First-principles data

* Zr5Sn3Si (P63/mcm), (0001) surface, ending in ZrSi (out of Zr2Si) over Zr3Sn3: r2SCAN vacuum work function 3.56 eV
* Sr₂CoZnN (P4/mmm, No. 123), (100) facet, terminated by SrZn over SrCoN: r2SCAN vacuum work function 3.22 eV
* PuOsB₄ (Cmmm, No. 65), (221) facet, terminated by 2 B over B: r2SCAN vacuum work function 4.01 eV
* Sr₃RuO₆ (R3̄, No. 148), (112̄0) facet, terminated by SrO (out of SrO₂) over SrO₂ and 2 O: r2SCAN vacuum work function 3.89 eV
* LaPd₄In₂ (I4/mmm, No. 139), (110) facet, terminated by Pd over 2 In: r2SCAN vacuum work function 4.50 eV
* La₂PdPt (Amm2, No. 38), (001) facet, terminated by La over Pd: r2SCAN vacuum work function 2.56 eV
* CuAg₅ (P4/mmm, No. 123), (001) facet, terminated by Ag over Ag and Cu: r2SCAN vacuum work function 4.29 eV
* Cu7Si (Fm-3m), (110) surface, ending in 4 Cu over Cu3Si: r2SCAN vacuum work function 4.34 eV